{"formula": "Al₃AsSb₂", "sg": "Imm2, #44", "xc": "PBEsol", "formation energy per atom [eV/atom]": -0.2}
{"formula": "Sc2Ge2S5", "sg": "P-3m1", "xc": "r²SCAN+rVV10", "formation energy per atom [eV/atom]": -1.3}
{"formula": "CoMn₁₅", "sg": "Pm3̄m, #221", "xc": "PET-OMat-S (machine-learned potential)", "formation energy per atom [eV/atom]": 0.0}
{"formula": "TaPb₂ScO₆", "sg": "P4/mmm, #123", "xc": "LAK", "remark": "doubtful: it includes the strain energy of another functional's geometry", "formation energy per atom [eV/atom]": -2.7}
{"formula": "ordered W₀.₅Mo₀.₅Se₀.₂₅Te₁.₇₅", "sg": "Pm, #6", "xc": "optB88-vdW", "remark": "doubtful: it includes the strain energy of another functional's geometry", "formation energy per atom [eV/atom]": -0.1}
{"formula": "Hf₂SrPbO₆", "sg": "Fm3̄m, #225", "xc": "PBE", "remark": "doubtful: it includes the strain energy of another functional's geometry", "formation energy per atom [eV/atom]": -3.0}
{"formula": "ordered Ba₀.₅Ca₀.₅TiO₃", "sg": "Amm2, #38", "xc": "PBEsol", "formation energy per atom [eV/atom]": -3.2}
{"formula": "Ag2ZnSiSe4", "sg": "P-3m1", "xc": "PBE+D3(BJ)", "formation energy per atom [eV/atom]": -0.1}
{"formula": "Fe3WO6", "sg": "P-1", "xc": "PBE+U", "formation energy per atom [eV/atom]": -1.8}
{"formula": "Y3Fe6NiB2", "sg": "P63/mmc", "xc": "PBE", "formation energy per atom [eV/atom]": -0.3}
{"formula": "ordered Ge₀.₅Sn₀.₅O₂", "sg": "Cmmm, #65", "xc": "PBEsol", "remark": "doubtful: it includes the strain energy of another functional's geometry", "formation energy per atom [eV/atom]": -1.7}
{"formula": "BiAg₂AsS₄", "sg": "C2/m, #12", "xc": "PBEsol", "formation energy per atom [eV/atom]": -0.2}
{"formula": "Cu₅Pt", "sg": "P2/m, #10", "xc": "MACE-MPA-0 (machine-learned potential)", "formation energy per atom [eV/atom]": -0.1}
{"formula": "CrTi₂Si₆", "sg": "C222, #21", "xc": "PET-OMat-S (machine-learned potential)", "formation energy per atom [eV/atom]": -0.5}
{"formula": "Dy3Cr6Zn2", "sg": "I-42m", "xc": "PBE", "formation energy per atom [eV/atom]": 0.2}
{"formula": "SnAl₁₀InBa₁₀", "sg": "Pmm2, #25", "xc": "PBEsol", "formation energy per atom [eV/atom]": -0.3}